[r²SCAN] sodium orthotitanate (#2): rms displacement at 298 K (Na, a) = 0.112 Å, rms displacement at 298 K (Na, b) = 0.110 Å, rms displacement at 298 K (Na, c) = 0.114 Å, rms displacement at 298 K (Ti, a) = 0.077 Å, rms displacement at 298 K (Ti, b) = 0.076 Å, rms displacement at 298 K (Ti, c) = 0.083 Å
[r²SCAN] EuCdB5O10 (#14): rms displacement at 298 K (B, a) = 0.073 Å, rms displacement at 298 K (B, b) = 0.068 Å, rms displacement at 298 K (B, c) = 0.073 Å, rms displacement at 298 K (O, a) = 0.081 Å, rms displacement at 298 K (O, b) = 0.077 Å, rms displacement at 298 K (O, c) = 0.082 Å
[r²SCAN+U] Ni2FeSbO6 (#146): rms displacement at 298 K (O, c) = 0.072 Å, rms displacement at 298 K (O, perpendicular to c) = 0.067 Å
[r²SCAN] Ca3GaAs3 (#62): rms displacement at 298 K (As, a) = 0.094 Å, rms displacement at 298 K (As, b) = 0.089 Å, rms displacement at 298 K (As, c) = 0.096 Å